Compound; Symmetry; System; Theory; Work function [eV]
IrTiO₄; -; (110)-oriented slab, ~9 Å thick ({100} of the parent tetragonal lattice); TM; 6.6
AlAg₂Ba; P6₃/mmc; (10-10) surface plane, 7.9 Å thick film; HSE03+SOC; 3.1
Ga₂AuBa; Cmcm; (001) surface plane, 14.4 Å thick film; DFT-HSE06; 3.1
Y2Ge5; Pmmn; (100) surface, 9.7 Å film; DFT-HSE06; 4.0